DFT results

Q: What does HISS give for an O vacancy with Mg in place of Hf beside it near the interface of monoclinic HfO2(001) on amorphous SiO2 (0.7 Å into the monoclinic HfO2 from interface 1) (remark: one site in one model; shallow levels aren't counted)?
A: The stable charge with the Fermi level at the VBM of monoclinic HfO2 is 0.00 e and the stable charge with the Fermi level at the CBM of monoclinic HfO2 is -1 e.